Computed values

We ran r²SCAN on MgB4N4 (space group No. 164) and found that its bulk modulus is 301 GPa.
When La3MnN5 (space group I4/mcm) is calculated with r²SCAN, the bulk modulus is 137 GPa.
We ran r2SCAN+rVV10 on NiAl2(P2S6)S2 (space group No. 12) and found that its bulk modulus is 32 GPa.
When AgCrF7 (space group No. 14) is calculated with r2SCAN+U+rVV10, the bulk modulus is 21 GPa.
When MnCo2Sn3 (space group No. 65) is calculated with r²SCAN, the bulk modulus is 98 GPa.
We ran r²SCAN on Mg3B2I12 (space group P-3) and found that its bulk modulus is 8 GPa.
We ran r2SCAN+U+rVV10 on CsLiMg3Co8Si16O40F8 (space group No. 12) and found that its bulk modulus is 53 GPa.
We ran r²SCAN on La2HfO5 (space group No. 15) and found that its bulk modulus is 142 GPa.
When W3O8 (space group No. 2) is calculated with r2SCAN+U, the bulk modulus is 29 GPa.
When Al5B3C6 (space group Cm) is calculated with r²SCAN, the bulk modulus is 121 GPa.
We ran r2SCAN+U on Li8Mn3Ge4O15 (space group No. 8) and found that its bulk modulus is 77 GPa.
When BaFe2O4 (space group No. 88) is calculated with r²SCAN, the bulk modulus is 112 GPa.
When ThZr3Pt4 (space group No. 25) is calculated with r²SCAN, the bulk modulus is 160 GPa.
When Al3CrO6 (space group No. 146) is calculated with r2SCAN+U, the bulk modulus is 250 GPa.
We ran r²SCAN on BaRh2Si2 (space group No. 14) and found that its bulk modulus is 111 GPa.
When BNO4 (space group P21/c) is calculated with r2SCAN+rVV10, the bulk modulus is 15 GPa.